Ti2AlC (P6_3/mmc, hexagonal), Ag_{Al} defect
functional: RPBE on r2SCAN geometries
remark: not checked against measurements
E_sol(Ag), μ_Ag = E_bulk(Ag), μ_Al = E_bulk(Al): 1.27 eV